Formula & Space group & Method & Result \\
\hline
PbThF8 & P2_12_12 & r²SCAN+rVV10 & density 7.84 g/cm³; cohesive energy 4.92 eV/atom \\
Ba3CaTb8Pd4O20 & Pnc2 & r²SCAN & density 8.20 g/cm³; energy above competing phases 31 meV/atom \\